{"formula": "gas-phase dissociative ionization e⁻ + VCl3(OEt) → VCl2(OEt) + Cl⁺ + 2 e⁻", "xc": "CCSD(T)//ωB97X-D3(BJ)", "remark": "not checked against measurements; some of this molecule's thresholds have a large triples correction", "Eth (thermochemical, 0 K) [eV]": 16.18}
{"formula": "AlH3(N(CH3)3) adsorbed on Al/Ni-terminated NiAl(110) precovered with 3.0 Me-amd per nm²", "case": "1.64 nm² cell, Me-amd: N,N'-dimethylacetamidinate", "xc": "RPBE//rev-vdW-DF2", "remark": "a rough estimate, and no saddle", "energy barrier for the molecule to penetrate the adlayer, relative to the gas phase [eV]": 2.51}
{"formula": "gas-phase ion-pair formation e⁻ + BMe3(SMe2) → BMe2(SMe2)⁺ + CH3⁻ + e⁻", "xc": "ωB97M-V//ωB97X-D3(BJ)", "remark": "not checked against measurements", "Eth (thermochemical, 0 K) [eV]": 8.59}
{"formula": "tellurobismuthite (Bi₂Te₃)", "case": "point defect Mg_{Bi}", "xc": "r²SCAN+rVV10 with HSE06 band edges + a hydrogenic model with r²SCAN's band mass", "remark": "spin-orbit coupling matters here, and is left out; this method missed its lab check", "ε(-/0) − Ev [eV]": 0.00, "Ec − ε(-/0) [eV]": 0.84}
{"formula": "monoclinic HfO2", "sg": "P21/c", "case": "Si on Hf's site next to interstitial Cu, charge 0, spin 1/2, about C1 symmetry, nucleus: Cu with 5 O at 2.02 to 2.23 Å, 1 Si at 2.16 Å and 2 Hf at 2.71 to 2.81 Å, part of the defect and with the most spin", "xc": "r²SCAN on HSE06 geometries", "atomic spin population (Voronoi partitioning) [electrons]": 0.364}
{"formula": "rutile GeO₂", "case": "N_{O}-N_{O}, charge -1, spin 1/2, about C1 symmetry, nucleus: O with 3 Ge at 1.87 to 1.93 Å, 2.68 Å from the atom with the most spin", "xc": "r²SCAN on HSE06 geometries", "remark": "in a test radical the isotropic part was over 25% off the all-electron value", "isotropic hyperfine parameter a for ¹⁷O [MHz]": -7.39, "electron–nuclear dipolar coupling constant T for ¹⁷O (A∥ = A_iso + 2T) [MHz]": -3.76}
{"formula": "α-Al₂O₃", "sg": "#167", "case": "Ca_{Al}-Zr_{Al}, charge +2, spin 1, about C1 symmetry, nucleus: Zr with 6 O at 2.00 to 2.10 Å, part of the defect, 5.35 Å from the atom with the most spin", "xc": "DD-PBE0 on HSE06 geometries", "remark": "the isotropic part is numerically unsure by about 3 MHz; the isotropic part lacks core polarization", "isotropic component of the ⁹¹Zr hyperfine tensor [MHz]": 0.05}
{"formula": "nonpolar o-phase (Pbcn) Hf₀.₅Zr₀.₅O₂ (111) film with 5 layers of metal ions and vacuum on both sides", "case": "indexed on a 4.9 × 5.7 × 5.2 Å cell, Hf and Zr in alternate planes, with 1 HF taken up on each face per 48 Å² cell", "xc": "PBEsol on r²SCAN+rVV10 geometries", "remark": "not checked against measurements; the bare film is only metastable; it may have no barrier to the lower form; only metastable", "average adsorption energy E_ads per HF molecule, referenced to the clean slab (negative if favourable) [eV]": -2.344}
{"formula": "β-Si3N4(0001) with 6.0 NH2 and 6.0 NH per nm²", "case": "band of the bend of NH bonded to two Si (mixed with the wag of NH2 bonded to Si; torsion of NH2 bonded to Si; the lower in wavenumber of 2 such; one mode per cell) at the reacting site after the step Mo(CO)6 → Mo(CO)5* + CO, 1.5 nm² cell", "xc": "rev-vdW-DF2", "remark": "not checked against measurements; the product may have lower forms; less sure, as it couples to atoms that were held", "infrared intensity I⊥ (per cell, field perpendicular to the surface plane) [km/mol]": 4.4}
{"formula": "monoclinic Ga₂O₃", "case": "point defect Co_{Ga}, on the Ga site with 6 O neighbours at a mean 2.00 Å, net spin 2 μB at charge 0 and 3 μB at charge -1, in a metastable form at charge 0", "xc": "r2SCAN meta-GGA", "remark": "a lower electronic state was found; this method missed its lab check", "ε(-/0) − Ev [eV]": 1.81, "Ec − ε(-/0) [eV]": 1.21}
{"formula": "diamond-cubic Ge", "sg": "Fd-3m", "case": "interstitial vanadium (V, which isn't a vacancy), in its lowest form at each charge", "xc": "r2SCAN meta-GGA", "triply degenerate eigenvalue of the elastic dipole tensor (q = +2, EF = Ev, > 0 for dilatation of the crystal) [eV]": 6.5}
{"formula": "gaseous Mg(O2CH)", "case": "name: (formato)magnesium", "xc": "binary-encounter-Bethe (BEB) theory on G0W0 levels//ωB97X-D3(BJ)", "remark": "not checked against measurements", "σ_ion (total, electron impact, 8 eV) [Å²]": 0.180, "σ_ion (total, electron impact, 10 eV) [Å²]": 0.687, "σ_ion (total, electron impact, 12 eV) [Å²]": 1.13, "σ_ion (total, electron impact, 15 eV) [Å²]": 2.07, "σ_ion (total, electron impact, 20 eV) [Å²]": 3.60, "σ_ion (total, electron impact, 30 eV) [Å²]": 5.75}